When AgBiTe2 in R-3m is calculated with r²SCAN+rVV10, from the Fermi surface, the mean plasma frequency is 0.39 eV.
When Sc4HfN5 in R-3m is calculated with r²SCAN, from the Fermi surface, the mean plasma frequency is 4.18 eV.